Computed values

crystal & space group & system & measured & functional & remark & specific surface energy [J/m2] \\
\hline
LiIr3 & Imm2 & (100) surface, 4.0 Å film & - & PET-OMat-S (machine-learned potential) & - & 2.47 \\
potassium antimonide (KSb) & P2$_1$/c & (010) face, 7.1 Å slab & - & PET-OMat-S (machine-learned potential) & - & 0.23 \\
ordered PtGe$_{0.5}$Si$_{0.5}$(100) & Pmn2$_1$ & 5.4 Å slab & - & PET-OMAD-S (machine-learned potential) & - & 1.51 \\
PdPtGeSi(100) & Pmn2$_1$ & 7.1 Å slab & - & PET-OMat-S (machine-learned potential) & - & 1.14 \\
titanium oxide (TiO$_2$) & P6$_2$22 & (11$\bar{2}$0) face, 12.4 Å slab & TiO2 (rutile, P42/mnm): mean surface energy 2.2 J/m² (anhydrous surface) & MACE-MPA-0+D3(BJ) (machine-learned potential) & - & 0.75 \\
L12 Tl$_3$La(111) & Pm$\bar{3}$m & 11.1 Å slab & - & GGA-PBE & doubtful: it includes the strain energy of another functional's geometry & 0.54 \\
intermetallic CoCuSn$_2$(11$\bar{2}$0) & P$\bar{3}$m1 & 4.0 Å slab & - & GGA-PBEsol & - & 1.27 \\
intermetallic Na$_6$ZnSn$_2$(010) & C2/m & 5.4 Å slab & - & GGA-PBE & doubtful: it includes the strain energy of another functional's geometry & 0.34 \\
CsCNS(100) & Pnma & 7.9 Å slab & - & SevenNet-0 (machine-learned potential) & - & 0.09 \\
Mn2Ru3 & Immm & (001) surface, 19.9 Å film & - & PET-OMat-S (machine-learned potential) & not the ground state & 2.72 \\
tetragonal HgCu$_2$I$_4$(101) & - & 11.1 Å slab & - & SevenNet-0 (machine-learned potential) & - & 0.07 \\
MnP-type VS(001) & - & 5.7 Å slab & - & GGA-PBEsol & - & 1.16 \\